First-principles data

## amorphous InGaZnO₄ with a low mass density of 5.53 g cm⁻³, O atom (bonded to 4 In; 3.14 Å from the defect) at interstitial H (charge +1; as a hydroxyl; nearest metals Zn at 2.4 Å, Ga at 2.5 Å, Ga at 2.5 Å, In at 2.6 Å and In at 3.0 Å)
r2SCAN results
remark: such values missed their lab check; a learned potential made the glass
C_Q(¹⁷O): 2.48 MHz
quadrupolar asymmetry parameter η_Q: 0.53